Computed values

NiSi2 (Fm-3m), free-standing 0.61 nm diameter [100] nanowire, 12 atoms per repeat, as Ni4Si8; RPBE on rescaled r2SCAN geometries (remark: partly reconstructed from the ideal cut; run without spin, though it may be magnetic); DOS at EF 0.663 states/(eV atom)
(0001)-oriented wurtzite AlN between short-circuited silicon-terminated CoSi2(111) electrodes, single-domain ferroelectric 8 cation planes thick, misfit taken up by straining fluorite-type CoSi2, abrupt interfaces; LDA on r2SCAN+rVV10 geometries (remark: the same calculation in HSE06 missed its lab check; an electrode reconstructed); electron barrier Φe at the interface with negative bound polarization charge 1.61 eV; φBn at the interface where P points from the film into the electrode 2.04 eV; p-type Schottky barrier with polarisation pointing away from the interface 2.72 eV; hole Schottky barrier height with polarization pointing toward the interface 2.30 eV
monoclinic InGaZnO4 (P2/m), selenium on the oxygen site, Ga and Zn ordered in rows, charge +3, spin 1/2, on the O site with 1 Ga and 3 In at a mean 2.15 Å, about C1 symmetry, nucleus: Ga with 4 O at 1.81 to 1.93 Å and 1 Se at 2.63 Å, 2.63 Å from the atom with the most spin; DD-PBE0 on HSE06 geometries (remark: this charge is never the stable one; the sign means little, as η is near 1); ⁶⁹Ga quadrupolar coupling constant CQ 31.0 MHz
bare CoSi2(111), ending in a Si-Co-Si trilayer, surface Co atom (bonded to 7 Si, and to In of the adsorbate; 0.5 Å below the adsorbate-free surface's top heavy atom) beside intact adsorbed InCl3, coverage 0.91 per nm²; RPBE ΔSCF on r2SCAN+rVV10 geometries (remark: its lab check passed, but had no case like this; at best metastable, as a reacted form is lower); cobalt 2p3/2 core-electron binding energy shift (ΔCEBE) from the same level in the substrate -0.02 eV
hydroxylated monoclinic HfO2(-111), with 2.3 terminal OH and 2.3 bridging OH per nm², O atom (bonded to C, and to Hf of the surface) of intact adsorbed MeCHO, coverage 0.76 per nm²; HSE06 ΔSCF on r2SCAN+rVV10 geometries (remark: its lab check passed, but had no case like this; a bond of the surface opens); oxygen 1s ionisation energy referred to the adsorbate-free surface's vacuum level after calibration against a single measured line 535.65 eV; oxygen 1s core-electron binding energy shift (ΔCEBE) from the same level in the substrate 0.46 eV
gas-phase dissociative electron attachment e⁻ + BMe2(OAc) → BMe(OAc) + CH3⁻; r2SCAN-D4//ωB97X-D3(BJ) (remark: not checked against measurements); thermochemical threshold at 0 K 3.35 eV
an extra Al atom in hydrogenated amorphous silicon, with 10% H, charge +1, mean over cells; PBEsol on r2SCAN geometries (remark: not checked against measurements; a learned potential made the glass; a saddle is unconfirmed); effective migration barrier over 10 Å, measured from the lowest site 1.89 eV
c-Si, interstitial zirconium atom, charge +2, spin 1, about C3v symmetry, nucleus: Si with 4 Si at 2.35 to 2.36 Å, 4.54 Å from the atom with the most spin, mean of 6 alike; DD-PBE0 on HSE06 geometries; N↑ − N↓ in the atom's Voronoi cell 0.009 electrons
phosphorus-substituted Al0.67Sc0.33N in the wurtzite structure at an anion-site concentration of 2.08%, 0 GPa, Al32Sc16PN47 quasirandom supercell, single configuration, one polar domain; DFT-HSE06 (remark: not checked against measurements); elastic stiffness C11 309 GPa; elastic stiffness C12 149 GPa; elastic stiffness C13 128 GPa; elastic stiffness C33 212 GPa; elastic stiffness C44 102 GPa
gaseous RhH⁺, cation of: rhodium monohydride; ωB97M-V//ωB97X-D3(BJ); lowest-energy spin multiplicity 2
substitutional Pt on one Si site 2.5 Å below the Si-terminated (112) surface of tetragonal WSi2; rev-vdW-DF2 (remark: this method missed its lab check on pure metals; metastable, as a structure with a displaced host atom lies over 1 eV lower); ΔE_sub (Pt from Pt(s), Si to Si(s)) 1.43 eV; segregation energy E_seg with respect to the same type of site at a depth of 4.4 Å (negative if this site is favoured) -0.44 eV
cubic IrSn2 (Fm-3m), relaxed using the r2SCAN functional; HSE06 + Boltzmann transport with a constant mean free path (remark: not checked against measurements); transverse orbital magnetoresistance Δρ/ρ at Bλ = 100 T nm (averaged over three axes) 1.2 %; transverse orbital magnetoresistance Δρ/ρ at Bλ = 1000 T nm (averaged over three axes) 21 %; longitudinal orbital MR (three-axis average, field × mean free path = 100 T nm) 0.96 %; longitudinal orbital MR (three-axis average, field × mean free path = 1000 T nm) 18 %
tetragonal Ta2Si (I4/mcm), missing silicon atom; RPBE (remark: the same calculation in r2SCAN missed its lab check on diffusion in compounds; a lower path may exist); migration barrier perpendicular to the c axis 6.44 eV; Q⊥c (formation plus migration), stoichiometric crystal at 300 °C 8.85 eV
reaction cyclo[CH(SiCl3)CHCHCHCH]* → cyclo[CH(SiCl2)CHCHCHCH]* + Cl* on Ni/Si-terminated NiSi(010) (axes b < a < c); r2SCAN+rVV10//rev-vdW-DF2 (remark: the same calculation in rev-vdW-DF2 missed its lab check); activation energy from the adsorbed reactant 1.52 eV; TS energy vs. gas-phase reactant -1.17 eV
In-Zn-O in the amorphous phase (In:Zn at. ratio 1:5), O atom (neighbours Zn at 1.87 Å (which has 3 O), Zn at 1.93 Å (3 O), Zn at 2.00 Å (4 O); 3.11 Å from the defect) at an O vacancy (charge +1; the missing O was bonded to 4 Zn; nearest metals Zn at 1.9 Å, Zn at 1.9 Å, Zn at 2.0 Å, Zn at 2.1 Å and Zn at 3.5 Å); LAK on r2SCAN geometries (remark: a learned potential made the glass; it may ionize in a larger cell; this form is never the stable one in HSE06); Ns↑ − Ns↓ in the atom's PAW sphere 0.007 electrons; p-electron spin moment of the atom within its PAW sphere 0.056 electrons
clean Ru(0001), C atom (in C4H12N2Si; bonded to 3 H and N; one of 4 alike) of reacted SiH2(NMe2)2 (split into C4H13N2Si (on Ru) and H (on Ru)), θ = 0.99 nm⁻²; RPBE ΔSCF on r2SCAN+rVV10 geometries (remark: its lab check passed, but had no case like this; other products may be lower; the hole is probably overscreened in this small cell; a charge-transfer final state, so the main line may lie higher); C 1s core-level binding energy (CLBE, Fermi-level reference, aligned to one measured peak) 285.72 eV
monoclinic HfZrO4 (Pc), platinum on the hafnium site, polar orthorhombic phase, Hf and Zr in alternate (001) planes, charge 0, atom: O with 1 Pt at 2.00 Å and 2 Zr at 2.04 to 2.21 Å, 2.0 Å from the defect; PBEsol ΔSCF on r2SCAN geometries (remark: such values missed their lab check); ΔEB(O 1s) relative to the same site in the perfect lattice 0.48 eV; O 1s core-level shift with respect to the site-averaged pristine bulk value 0.26 eV
Sr- and Mo-codoped o-ZrO2 (Pca2₁), Sr at 6.25% and Mo at 6.25% of the cation sublattice, σ = 0, single SQS configuration, Zr28Sr2Mo2O64; DFT-r2SCAN (remark: not checked against measurements; the polar phase is strongly distorted; uncertain, as one strain is very soft); VRH bulk modulus 109 GPa; shear modulus (Voigt–Reuss–Hill average) 69 GPa
an O vacancy in a stack of monoclinic ZrO2(010) between TiN(001) electrodes, 2.0 Å from the electrode's outer plane at interface 1, at a site bonded to 1 Ti + 2 Zr, 9.2×10¹³ per cm²; DFT-PBEsol (remark: one site in one model); number of electrons transferred from the defect to the electrode (Bader) 0.40
gaseous BrCl, name: bromine monochloride; binary-encounter-Bethe (BEB) theory on Hartree-Fock orbitals with an ωB97M-V threshold (remark: not checked against measurements); electron-impact ionization rate constant (Maxwellian EEDF, Te = 2 eV) 1.7e-16 m³/s; electron-impact ionization rate constant (Maxwellian EEDF, Te = 3 eV) 1.5e-15 m³/s; electron-impact ionization rate constant (Maxwellian EEDF, Te = 5 eV) 1e-14 m³/s; electron-impact ionization rate constant (Maxwellian EEDF, Te = 10 eV) 5.3e-14 m³/s
cubic Cu (Fm-3m), Ti_Cu-N_i pair, cell with 108 lattice sites, defect–defect distance 4.09 Å, 1 bridging host atom, N 6-fold coordinated to Cu; PBEsol on rescaled r2SCAN geometries (remark: not checked against measurements; may not be converged with the k-mesh); E_bind (> 0 attractive, < 0 repulsive) 0.009 eV
a shorted capacitor of polar (Pca21) HfO2 (111) between Al(111) electrodes, 6 cation planes thick, fcc Al strained to fit the film, abrupt single-domain model, polarization counted from cubic fluorite; r2SCAN+rVV10 (remark: not checked against measurements); out-of-plane internal field E_int in the film (positive if parallel to the polarization) 1.1 MV/cm
tetragonal Ba2Bi (I4/mmm), relaxed using the r2SCAN functional; DFT-PBEsol (remark: without dispersion, so weakly bound layers or chains may lie too far apart); average carrier speed at the Fermi level 3.08 ×10⁵ m/s
dissociative attachment process e + GeFBr → F⁻ + GeBr in the gas phase; ωB97M-V//ωB97X-D3(BJ) (remark: not checked against measurements); thermochemical threshold at 0 K 2.04 eV